| crystal | space group | functional | remark | result |
|---|---|---|---|---|
| L12 LaSn3 | Pm-3m | DFT-PBEsol | not checked against measurements; the lattice has imaginary phonons at 295 K in one or more functionals | (ħω_p)² 50.2 eV² |
| Ni-Sn compound Ni₃Sn | P6₃/mmc | r2SCAN + spin-orbit coupling | not checked against measurements | squared Drude plasma frequency (ħω_p)² along a 10.9 eV²; (ħω_p,c)² 26.0 eV² |